With the Bethe-Salpeter equation (on r2SCAN's bands, from G0W0's gap), we obtain for ordered Hf$_{0.25}$Ti$_{0.75}$O$_2$ (space group P$\bar{1}$) a theoretical first bright exciton energy (based on the G0W0 gap) of 3.72 eV.

Calculations on fluorite-type SrBr$_2$ (gap: G0W0) with the Bethe-Salpeter equation (on r2SCAN's bands, from G0W0's gap) yield a theoretical first bright exciton energy (based on the G0W0 gap) of 6.87 eV.

Calculations on MoO$_3$ (space group Amm2) (gap: G0W0) with the Bethe-Salpeter equation (on r2SCAN's bands, from G0W0's gap) yield a theoretical first bright exciton energy (based on the G0W0 gap) of 3.53 eV.

Calculations on AsPO$_4$ (space group R3) (gap: G0W0) with the Bethe-Salpeter equation (on r2SCAN's bands, from G0W0's gap) yield a theoretical first bright exciton energy (based on the G0W0 gap) of 6.04 eV.

Calculations on KCa3GaAl2Ge3O14 (space group Cm) (gap: G0W0) with the Bethe-Salpeter equation (on r2SCAN's bands, from G0W0's gap) yield a theoretical first bright exciton energy (based on the G0W0 gap) of 5.43 eV.

With the Bethe-Salpeter equation (on r2SCAN's bands, from G0W0's gap), we obtain for ordered Zr$_{0.25}$Ti$_{0.75}$O$_2$ (space group I$\bar{4}$2d) (gap: G0W0) a theoretical first bright exciton energy (based on the G0W0 gap) of 4.02 eV.

With the Bethe-Salpeter equation (on r2SCAN's bands, from G0W0's gap), we obtain for monoclinic GaAlO$_3$ (space group C2/m) (gap: G0W0) a theoretical first bright exciton energy (based on the G0W0 gap) of 5.91 eV.

Calculations on Na$_3$Mg$_3$Sc$_3$TeSe$_8$ (space group Cm) (gap: G0W0) with the Bethe-Salpeter equation (on r2SCAN's bands, from G0W0's gap) yield a theoretical first bright exciton energy (based on the G0W0 gap) of 3.16 eV.

Calculations on (C2H6)(CH4)(HCl)2(PBrF2) (space group P1) (gap: G0W0) with the Bethe-Salpeter equation (on r2SCAN's bands, from G0W0's gap) yield a theoretical first bright exciton energy (based on the G0W0 gap) of 5.78 eV.

Calculations on Ba$_3$WO$_6$ (space group Fm$\bar{3}$m) with the Bethe-Salpeter equation (on r2SCAN's bands, from G0W0's gap) yield a theoretical first bright exciton energy (based on the G0W0 gap) of 3.95 eV.